DFT results

Q: What does LAK on r²SCAN geometries give for a Ga atom (bonded to 4 O; 2.52 Å from the defect) at an O vacancy holding two H (charge 0; as two H on metals; the missing O was bonded to 3 Ga; nearest metals Ga at 1.7 Å, Ga at 1.9 Å, Ga at 2.3 Å, Ga at 3.3 Å and Ga at 3.4 Å) in amorphous gallium-zinc oxide (5:1 Ga:Zn) (remark: such values missed their lab check; a learned potential made the glass)?
A: The C_Q (e²qQ/h) of ⁷¹Ga is -12.0 MHz.

Task: estimate the LAK on r²SCAN geometries result for a Ga atom (bonded to 5 O at 1.88 to 2.05 Å) in amorphous indium-gallium oxide (1:5 In:Ga) (quenched structure 4, no defects) (remark: such values missed their lab check; a learned potential made the glass).
Answer: C_Q (e²qQ/h) of ⁷¹Ga -18.4 MHz

Task: estimate the LAK on r²SCAN geometries result for a Ga atom (bonded to 4 O at 1.82 to 1.90 Å) (the 3rd highest in coupling of 4 such) in amorphous gallium-zinc oxide (2:1 Ga:Zn) (quenched structure 7, no defects) (remark: such values missed their lab check; a learned potential made the glass).
Answer: C_Q (e²qQ/h) of ⁷¹Ga 13.0 MHz